With HSE06, we obtain for a Ge dangling bond (backed by two Si and one Ge) near the interface of SiO2 on relaxed Si0.25Ge0.75(001) (1.4 Å into the Si0.25Ge0.75 from interface 1) (remark: one site in one model; one charge is only metastable; this method failed its lab check on Si and SiC) a defect transition level (+1/0) above EV of Si0.25Ge0.75 of -0.04 eV.